First-principles data

Crystal  System  Functional  Remark  log10 of the forward rate constant from the adsorbed state (s⁻¹) at 250 °C
amorphous SiO2 with 4.1 OH per nm²  reaction O-[C3H9Si]* + Hf(OiPr)4 → O-Hf(OiPr)3* + [C3H9Si]OiPr (Hf(OiPr)4 = tetraisopropoxohafnium) at a full inhibitor layer of (dimethylamino)trimethylsilane (bound by SiMe3(NMe2) + H* → SiC3H9* + C2H7N; 2.8 per nm²), 1.45 nm² cell, gas at 10 Pa  transition-state theory on optB88-vdW//r2SCAN+rVV10  not checked against measurements; an unconfirmed saddle; one patch of a glass that a learned potential made; the slab has a lower form; with estimated vibrations  -10.2